DFT results

With PBE+D3(BJ), we obtain for S (P3121) a density of 2.283 g/cm³, a mean distance to the nearest neighbour of 2.088 Å, a lattice constant a of 4.269 Å, a lattice constant c of 4.432 Å and a shortest distance from S to another atom of 2.088 Å. As measured, S (phase not stated) has a density of 2.1 g/cm³ (293 K, higher of two allotrope values).
With PBEsol, we obtain for LiAuTe (No. 63) a density of 8.053 g/cm³, a mean distance to the nearest neighbour of 2.820 Å, a lattice constant b of 7.871 Å and a mean distance from the Li site to its 6 nearest neighbours of 3.208 Å.
With PBE, we obtain for BaAl2SnO6 (No. 155) a density of 5.870 g/cm³, a mean distance to the nearest neighbour of 2.012 Å, a lattice constant a of 5.410 Å, a lattice constant c of 13.60 Å and a mean distance from the Sn site to its 3 nearest neighbours of 2.063 Å.
Calculations on TiVO4 (I-4m2) with PBE yield a density of 3.969 g/cm³, a mean distance to the nearest neighbour of 1.929 Å, a lattice constant a of 3.771 Å, a lattice constant c of 9.577 Å and a shortest distance from V to another atom of 1.922 Å.
Calculations on NiCoO2 (No. 166) with PBE yield a density of 6.374 g/cm³, a mean distance to the nearest neighbour of 1.845 Å, a lattice constant a of 2.830 Å, a lattice constant c of 16.86 Å and a mean distance from the Ni site to its 2 nearest neighbours of 1.823 Å.
Calculations on CdZnS2 (No. 156) (P3m1-ordered, unlike-pair fraction 38%) with PBEsol yield a density of 4.579 g/cm³, a mean distance to the nearest neighbour of 2.382 Å, a lattice constant a of 3.938 Å and a lattice constant c of 26.14 Å.
Calculations on MnNi4 (No. 166) with PBEsol yield a density of 9.321 g/cm³, a mean distance to the nearest neighbour of 2.433 Å, a lattice constant a of 2.438 Å, a lattice constant c of 30.08 Å and a mean distance from the Ni site to its 12 nearest neighbours of 2.447 Å.
With PBE, we obtain for CdCuAl4O8 (No. 216) (biaxially strained by +1% in the (001) plane) a density of 4.697 g/cm³, a mean distance to the nearest neighbour of 1.951 Å, a shortest distance from Cu to its first shell of neighbours of 2.032 Å, a longest distance from Cu to its first shell of neighbours of 2.032 Å and a strain normal to the (001) plane of -1.451 %.
Calculations on MoZrN2 (No. 187) with LDA yield a density of 8.506 g/cm³, a mean distance to the nearest neighbour of 2.165 Å, a lattice constant a of 2.961 Å, a lattice constant c of 5.532 Å and a mean distance from the Mo site to its 6 nearest neighbours of 2.128 Å.
Calculations on Mg4Te3Se (P-43m) with PBE yield a density of 3.579 g/cm³, a mean distance to the nearest neighbour of 2.701 Å, a lattice constant a of 6.377 Å and a mean distance from the Mg site to its 4 nearest neighbours of 2.763 Å.
With r2SCAN, we obtain for Hf3SnO8 (No. 2) a density of 7.836 g/cm³, a mean distance to the nearest neighbour of 2.044 Å, a lattice constant a of 5.623 Å, a lattice constant b of 8.182 Å and a lattice constant c of 8.183 Å.
With PBEsol, we obtain for GaInN2 (No. 166) a density of 8.035 g/cm³, a mean distance to the nearest neighbour of 2.189 Å, a lattice constant a of 3.138 Å, a lattice constant c of 15.45 Å and a mean distance from the Ga site to its 6 nearest neighbours of 2.154 Å.
With PBEsol, we obtain for Zr2PdNi (P4/mmm) a density of 8.500 g/cm³, a mean distance to the nearest neighbour of 2.780 Å, a lattice constant a of 3.197 Å, a lattice constant c of 6.642 Å and a mean distance from the Pd site to its 14 nearest neighbours of 3.022 Å.
Calculations on Sr2TiSnO6 (No. 225) (biaxially strained by +1% in the (001) plane) with PBEsol yield a density of 5.684 g/cm³, a mean distance to the nearest neighbour of 2.131 Å, a shortest distance from Ti to its first shell of neighbours of 1.928 Å, a longest distance from Ti to its first shell of neighbours of 1.962 Å and a strain normal to the (001) plane of -0.582 %.
Calculations on In5AlN6 (No. 157) with LDA yield a density of 6.740 g/cm³, a mean distance to the nearest neighbour of 2.023 Å, a lattice constant a of 5.932 Å, a lattice constant c of 5.538 Å and a mean distance from the Al site to its 4 nearest neighbours of 1.898 Å.
Calculations on Ti5Cr2N7 (No. 12) (C2/m-ordered, unlike-pair fraction 33%) with PBEsol yield a density of 5.787 g/cm³, a mean distance to the nearest neighbour of 2.042 Å, a lattice constant a of 9.787 Å, a lattice constant b of 2.959 Å, a lattice constant c of 8.800 Å and a β of the conventional cell of 96.36 °.